Calculated properties

Ga-Zn-O in the amorphous phase (Ga:Zn at. ratio 1:2), Zn atom (bonded to 4 O; 2.41 Å from the defect) at an O vacancy holding one H (charge +1; as H on metal; the missing O was bonded to 1 Ga and 3 Zn; nearest metals Zn at 1.8 Å, Zn at 1.9 Å, Zn at 2.8 Å, Ga at 3.0 Å and Zn at 3.2 Å) / HSE06 on r2SCAN geometries (remark: such values missed their lab check; a learned potential made the glass; includes a lasting rearrangement of the glass) / ⁶⁷Zn NMR quadrupolar coupling parameter C_Q: 43.7 MHz
amorphous In-Ga-Zn oxide (In:Ga:Zn = 1:1:2), Zn atom (bonded to 3 O; to 4 O without the defect; 2.00 Å from the defect) at an O vacancy (charge 0; the missing O was bonded to 2 Ga and 1 Zn; nearest metals Ga at 1.5 Å, Ga at 1.7 Å, Zn at 2.0 Å, Zn at 3.5 Å and Ga at 3.6 Å) / LAK on r2SCAN geometries (remark: such values missed their lab check; a learned potential made the glass) / ⁶⁷Zn NMR quadrupolar coupling parameter C_Q: 26.5 MHz
amorphous Ga-Zn oxide (Ga:Zn = 1:5), Zn atom (bonded to 4 O; 3.88 Å from the defect) at an O vacancy (charge 0; the missing O was bonded to 1 Ga and 2 Zn; nearest metals Ga at 1.5 Å, Zn at 1.5 Å, Zn at 1.8 Å, Ga at 3.1 Å and Zn at 3.2 Å) / r2SCAN meta-GGA (remark: such values missed their lab check; a learned potential made the glass) / ⁶⁷Zn NMR quadrupolar coupling parameter C_Q: 25.2 MHz / quadrupolar asymmetry parameter ηQ: 0.86
In-Zn-O in the amorphous phase (In:Zn at. ratio 1:2), Zn atom (bonded to 4 O at 1.92 to 2.00 Å) (the higher in coupling of 2 such), defect-free, melt-quenched sample 3 / HSE06 on r2SCAN geometries (remark: such values missed their lab check; a learned potential made the glass) / ⁶⁷Zn NMR quadrupolar coupling parameter C_Q: 13.6 MHz
In-Zn-O in the amorphous phase (In:Zn at. ratio 1:5), Zn atom (bonded to 4 O; 3.01 Å from the defect) at interstitial H (charge -1; as a hydroxyl; nearest metals Zn at 2.4 Å, Zn at 2.4 Å, Zn at 2.6 Å, Zn at 2.8 Å and In at 2.9 Å) / HSE06 on r2SCAN geometries (remark: such values missed their lab check; a learned potential made the glass; it may ionize in a larger cell; metals trap two of the electrons, and in HSE06 such forms are almost never as stable as charge +1) / ⁶⁷Zn NMR quadrupolar coupling parameter C_Q: -23.0 MHz
In-Zn-O in the amorphous phase (In:Zn at. ratio 1:1), Zn atom (bonded to 4 O; 3.41 Å from the defect) at an O vacancy (charge 0; the missing O was bonded to 1 In and 2 Zn; nearest metals Zn at 1.4 Å, Zn at 1.7 Å, In at 1.9 Å, Zn at 3.4 Å and Zn at 3.5 Å) / LAK on r2SCAN geometries (remark: such values missed their lab check; a learned potential made the glass) / ⁶⁷Zn NMR quadrupolar coupling parameter C_Q: 25.1 MHz
amorphous In-Zn oxide (In:Zn = 2:1), Zn atom (bonded to 5 O at 1.94 to 2.16 Å), defect-free, quenched sample 3 / r2SCAN meta-GGA (remark: such values missed their lab check; a learned potential made the glass) / ⁶⁷Zn NMR quadrupolar coupling parameter C_Q: -17.8 MHz / quadrupolar asymmetry parameter ηQ: 0.77
amorphous form of InGaZnO4, Zn atom (bonded to 4 O; 3.78 Å from the defect) at interstitial H (charge +1; as a hydroxyl; nearest metals Zn at 2.6 Å, In at 2.6 Å, Ga at 2.6 Å, In at 2.7 Å and Zn at 2.8 Å) / LAK on r2SCAN geometries (remark: such values missed their lab check; a learned potential made the glass; includes a lasting rearrangement of the glass) / ⁶⁷Zn NMR quadrupolar coupling parameter C_Q: -17.6 MHz